Formula; Symmetry; Case; Method; Remark; Result
zirconium tungsten nitride (ZrWN₂); No. 187; -; PET-MAD-S 1.6 (machine-learned potential); -; volume 12.7 Å³/atom
Sb₂SnTe₄; -; isolated sheet, two monolayers stacked with a 180° twist, tellurium above antimony; rev-vdW-DF2; doubtful; ionization energy 4.90 eV
manganese indium carbide (Mn₃InC); No. 221; -; r2SCAN meta-GGA; doubtful: it includes the strain energy of another functional's geometry; formation energy 0.03 eV/atom
intermetallic LiMg; No. 187; m/n superlattice, m = 1, n = 1; LDA (VWN); -; density of states within about 0.4 eV of the Fermi level 0.458 states/eV per atom